Computed values

1. clean Ru(0001), band of the C-H stretch of CH3 bonded to N (the lower in wavenumber of 2 such; 2 modes per cell) at the reacting site before the step SiMe3* → SiMe2* + Me* (earlier: SiMe3(NMe2) dissociates at its bond to NMe2), 1.0 nm² cell: rev-vdW-DF2 bond length averaged over the stretching bonds 1.118 Å
2. adsorbate-free amorphous InGaZnO4, band of the symmetric Zn-O stretch of O bonded to Al and two Zn (one mode per cell) at the reacting site after the step AlMe2* → AlMe* + Me* (earlier: AlMe3 monomer dissociates at its bond to Me), 1.2 nm² cell: PBEsol (remark: one small patch, and a learned potential made the glass; the product may have lower forms) bond length averaged over the stretching bonds 1.933 Å
3. α-cristobalite SiO2(101) with 4.9 single silanols per nm², band of the symmetric C-H stretch of CH3 bonded to O (3 modes per cell) at the reacting site after the step O-H* + Si(nPr)(OMe)3 → O-Si(OMe)3* + C3H8, 1.6 nm² cell: rev-vdW-DF2 (remark: the product may have lower forms) bond length averaged over the stretching bonds 1.101 Å
4. InAs(110) (bare), band of the antisymmetric N-C stretch of CH3 bonded to N (one mode per cell) at the reacting site after the step SiMe3(NMe2) → SiMe3* + NMe2*, 1.6 nm² cell: PBEsol (remark: the product may have lower forms) bond length averaged over the stretching bonds 1.439 Å